DFT results

- trigonal Y₃Ir₂AgIn₃ [P31m], Zn_{Ir}, 1/6 substitution: DFT-LDA DOS near E_F (about ±0.4 eV) 0.579 states/eV per atom
- Sc5Ti3N8 [R-3m], Ta substituting for Sc (site 3 of 3), 1 in 10: HSE06 hybrid DFT DOS near E_F (about ±0.4 eV) 0.222 states/eV per atom
- tetragonal ordered Hf₁.₅Zr₀.₅Rh [P4mm], W_{Zr}, 1/4 substitution: rMS-RPBEl DOS near E_F (about ±0.4 eV) 0.701 states/eV per atom
- trigonal HfZr₄Se₇Te₃ [P3m1], Br_{Se} (site 7 of 7), 1/21 substitution: HSE12s DOS near E_F (about ±0.4 eV) 0.217 states/eV per atom
- orthorhombic Sr₄MgLa [Amm2]: vdW-DF-C09 DOS near E_F (about ±0.4 eV) 1.378 states/eV per atom
- tetragonal Ca₂Cu₄ZnGe₃ [P4̄m2], Ga_{Zn}, 1/4 substitution: r²SCAN+D3(BJ) DOS near E_F (about ±0.4 eV) 0.364 states/eV per atom
- CrB-type manganese monoboride, Ni_{Mn}, 1/12 substitution: HSE06 hybrid DFT DOS near E_F (about ±0.4 eV) 0.252 states/eV per atom, spin polarization around the Fermi energy -20.38 %, net spin magnetization integrated over the cell 32.45 Bohr magnetons, maximum atom-resolved spin moment 3.260 Bohr magnetons
- A15 V3Si [Pm-3n], Pb substituting for Si, 25% Pb: DFT (PBEsol) DOS near E_F (about ±0.4 eV) 1.126 states/eV per atom
- B2 NiMn [Pm3̄m], W_{Mn}, 1/16 substitution: r2SCAN meta-GGA DOS near E_F (about ±0.4 eV) 0.585 states/eV per atom, spin polarization around the Fermi energy -47.96 %, net spin magnetization integrated over the cell 72.61 Bohr magnetons, maximum atom-resolved spin moment 3.882 Bohr magnetons
- Mg2PdNi [P4/mmm], Co substituting for Ni, 12.5% Co: HSE06 hybrid DFT DOS near E_F (about ±0.4 eV) 0.309 states/eV per atom
- monoclinic Y₅SbSe₄ [C2/m]: HSE06 hybrid DFT DOS near E_F (about ±0.4 eV) 0.429 states/eV per atom
- Pd5Bi2 [P-1], neutral Pd interstitial, 28-atom cell: HSE06 hybrid DFT DOS near E_F (about ±0.4 eV) 0.380 states/eV per atom
- tetragonal Sc₁₂ZnIn₃ [P4/mmm], Mg_{In} (site 2 of 2), 1/6 substitution: r²SCAN+rVV10 DOS near E_F (about ±0.4 eV) 1.359 states/eV per atom
- monoclinic Pt₄SSe₄Te₃ [Cm], neutral V_{Se} (site 4 of 4), calculated in a cell of 24 atoms: r²SCAN+rVV10 DOS near E_F (about ±0.4 eV) 0.297 states/eV per atom
- hexagonal Ti₅Sn₃ [P6₃/mcm]: HISS DOS near E_F (about ±0.4 eV) 0.448 states/eV per atom
- trigonal Hf₆IrSb₂ [P31m], Pb_{Sb}, 1/6 substitution: optB88-vdW DOS near E_F (about ±0.4 eV) 0.706 states/eV per atom
- trigonal Mg₃Y₃PtCuZn [P3], neutral V_{Mg}, calculated in a cell of 27 atoms: DFT (PBEsol) DOS near E_F (about ±0.4 eV) 0.795 states/eV per atom
- tetragonal Ni₈B₃C [P422]: DFT (PBEsol) DOS near E_F (about ±0.4 eV) 0.627 states/eV per atom, arithmetic mean of the Voigt and Reuss shear moduli 93.61 GPa, Young's modulus (Voigt–Reuss–Hill average) 252.8 GPa, highest zone-center phonon frequency of the computed cell 561.5 cm^-1, Poisson's ratio from the Hill-averaged bulk and shear moduli 0.350, speed of sound (longitudinal, polycrystalline) 6.941 km s⁻¹
- tetragonal Ba₃Au₄Al₄ [I4̄2m]: r2SCAN meta-GGA DOS near E_F (about ±0.4 eV) 0.623 states/eV per atom
- B1 scandium monosulfide, Re_{Sc}, 1/16 substitution: mBEEF DOS near E_F (about ±0.4 eV) 0.496 states/eV per atom
- orthorhombic CrMn₅ [Amm2]: DFT (PBEsol) DOS near E_F (about ±0.4 eV) 1.554 states/eV per atom
- orthorhombic Ti₂VMo₅N₄ [Pmm2], neutral Vac_{Mo} (site 1 of 5), calculated in a cell of 24 atoms: HSEsol DOS near E_F (about ±0.4 eV) 0.401 states/eV per atom
- rhombohedral Ba₆PtAu₂Zn [R3]: SOGGA DOS near E_F (about ±0.4 eV) 0.791 states/eV per atom
- cubic WRh₇ [Fm3̄m], neutral V_{Rh} (next to 12 Rh), calculated in a cell of 32 atoms: WC DOS near E_F (about ±0.4 eV) 1.101 states/eV per atom